Simulation summary

(10-10) face of AlN with one F adsorbed on each topmost Al site and one H on each topmost N site, etch step *AlF + *NH + HF(g) + H2O(g) → *AlF-F + *NH-H + H2O(g) (HF splitting its H-F bond over AlF and NH, with H2O as the proton's relay), simulation box with 0.93 nm² in-plane area
functional: r2SCAN+rVV10
highest occupied level of the slab relative to the vacuum level before reaction: -8.55 eV
E_LUMO (slab, before reaction, vs. vacuum): -3.28 eV
vacuum-aligned highest occupied level of the product slab, free of gaseous products: -8.78 eV
vacuum-referenced energy of the slab's lowest unoccupied state after reaction and desorption of any volatile product: -3.52 eV

hydroxylated h-La₂O₃(0001) with 10.0 OH nm⁻², full inhibitor layer of butanethiol (bound by BuSH + OH* → C4H9S* + H2O), supercell area 1.20 nm², surface density 5.8 molecules per nm²
functional: r2SCAN+rVV10
remark: the slab has a lower form
energy of the highest occupied electronic state of the slab with respect to the vacuum level: -4.86 eV
conduction-band edge of the slab with respect to the vacuum level: -1.49 eV

OH/H-terminated Si(100)-(2×1) (one of each per dimer, all OH on the same side of the dimer row), reaction O-H* + SiH(NMe2)3 → O-SiH(NMe2)2* + HNMe2 (first ligand exchange), simulation box cross-sectional area: 1.18 nm2
functional: r2SCAN+rVV10
remark: its k-points omit Γ, so the gap may be too wide
highest occupied level of the slab relative to the vacuum level before the reaction: -4.93 eV
pre-reaction slab LUMO (vs. vacuum): -3.39 eV
vacuum-aligned highest occupied eigenvalue of the slab in the final state without any gas-phase product: -4.45 eV

a-SiO₂ with a free-OH surface coverage of 1.4 groups/nm², etch step (*O)SiF3 + HF(g) + H2O(g) → *OH + H2O(g) + SiF4(g) (HF breaking the last Si-O back bond, with H2O as the proton's relay; once the site has reacted with 2 HF), reacting Si initially has nearest neighbors F at 1.56, 1.57 and 1.58 Å and O at 1.59 Å and loses its bond to the one at 1.59 Å, 1.45 nm² cell
functional: r2SCAN+rVV10
remark: one patch of a glass that a learned potential made; one site of one small amorphous model; the surface is metastable, as it has a lower form
highest occupied level of the slab relative to the vacuum level before reaction: -8.30 eV
E_LUMO (slab, before reaction, vs. vacuum): -2.38 eV
vacuum-aligned highest occupied level of the product slab, free of gaseous products: -8.03 eV
vacuum-referenced energy of the slab's lowest unoccupied state after reaction and desorption of any volatile product: -2.09 eV

otherwise H-capped (000-1) surface of the 4H polytype of SiC, reaction SiH2Cl* + H* → SiH2* + HCl(g) (elimination from an adsorbed fragment; the group's Cl leaves with the other site's H, and its Si atom bonds to that site) at two neighbouring top atoms (C-SiH2Cl and C-H), simulation box cross-sectional area: 0.98 nm2
functional: r2SCAN+rVV10
remark: its k-points omit Γ, so the gap may be too wide
highest occupied level of the slab relative to the vacuum level before the reaction: -4.83 eV
pre-reaction slab LUMO (vs. vacuum): -1.60 eV
vacuum-aligned highest occupied eigenvalue of the slab in the final state without any gas-phase product: -4.54 eV

Ge(100)-(2×1), with one H on each dimer atom, etch step (*Ge)2(*GeH)GeF + H2O(g) → (*Ge)(*GeH)GeF(OH) + *GeH (H2O breaking the Ge-Ge back bond), 1.28 nm² cell
functional: r2SCAN+rVV10
remark: its k-points omit Γ, so the gap may be too wide
highest occupied level of the slab relative to the vacuum level before reaction: -5.22 eV
E_LUMO (slab, before reaction, vs. vacuum): -3.83 eV

bare amorphous HfO₂ substrate, full inhibitor layer of aniline (bound by aniline → C6H6N* + H*), supercell area 1.19 nm², surface density 1.7 molecules per nm²
functional: r2SCAN+rVV10
remark: one patch of a glass that a learned potential made
energy of the highest occupied electronic state of the slab with respect to the vacuum level: -5.13 eV
conduction-band edge of the slab with respect to the vacuum level: -2.08 eV

a-TiO₂ (4.1 OH/nm²), inhibitor layer of acetic acid (bound by AcOH + OH* → C2H3O2* + H2O), supercell area 1.46 nm², surface density 0.7 molecules per nm²
functional: r2SCAN+rVV10
remark: one patch of a glass that a learned potential made
energy of the highest occupied electronic state of the slab with respect to the vacuum level: -7.42 eV
conduction-band edge of the slab with respect to the vacuum level: -4.24 eV

Si₃N₄ (amorphous, 4.3 F and 4.3 NH per nm² of surface), full inhibitor layer of aniline (bound by aniline → C6H6N* + H*, opening a bond of the surface), supercell area 1.16 nm², surface density 3.4 molecules per nm²
functional: r2SCAN+rVV10
remark: one patch of a glass that a learned potential made; the slab has a lower form; this layer may not form
energy of the highest occupied electronic state of the slab with respect to the vacuum level: -5.18 eV
conduction-band edge of the slab with respect to the vacuum level: -1.24 eV

initially clean wurtzite ZnO (10-10) with 8.9 O per nm² replaced by F at 2 F per O, periodic surface cell, 1.34 nm² in area
functional: HSE06//r2SCAN+rVV10
valence band edge of the slab, referenced to the vacuum level: -8.65 eV
E_CBM − E_vac of the slab: -5.96 eV

fluorinated α-Al2O3(0001), with 15.3 bridging F per nm², after adsorbing 2.9 HF per nm², 1.37 nm² cell
functional: HSE06//r2SCAN+rVV10
remark: a rebuilt layer, which a real surface needn't reach
valence band edge of the slab, referenced to the vacuum level: -9.24 eV
E_CBM − E_vac of the slab: -1.41 eV

Cl-terminated Si₀.₅Ge₀.₅(100)-(2×1) with one Cl per dimer atom, etch step Cl2(g) → Cl (on the site's neighbour Ge and the site's own Ge) + Cl (on the site's own Ge), with the surface's Ge-Ge parted (the first reaction of Cl2 near the Ge-Si back bond of (*Ge)(*Si)GeCl2; once the site has reacted with 1 Cl2), at a site with one Ge that starts bonded to Cl at 2.18, Cl at 2.27, Si at 2.44 and Ge at 2.52 Å, 1.22 nm² cell
functional: r2SCAN+rVV10
remark: includes the strain of a crowded layer; its k-points omit Γ, so the gap may be too wide; one random arrangement of the alloy
highest occupied level of the slab relative to the vacuum level before reaction: -6.28 eV
E_LUMO (slab, before reaction, vs. vacuum): -4.85 eV

NiCl₂(10-14), periodic surface cell, 1.44 nm² in area
functional: r2SCAN+rVV10
valence band edge of the slab, referenced to the vacuum level: -6.74 eV
E_CBM − E_vac of the slab: -4.97 eV

pristine MgO(100), etch step *Mg + *OH + HF(g) → *Mg-F + H2O(g) (HF turning OH into H2O; once the site has reacted with 1 HF), simulation box with 1.41 nm² in-plane area
functional: r2SCAN+rVV10
highest occupied level of the slab relative to the vacuum level before reaction: -5.99 eV
E_LUMO (slab, before reaction, vs. vacuum): -1.85 eV
vacuum-aligned highest occupied level of the product slab, free of gaseous products: -5.84 eV
vacuum-referenced energy of the slab's lowest unoccupied state after reaction and desorption of any volatile product: -1.75 eV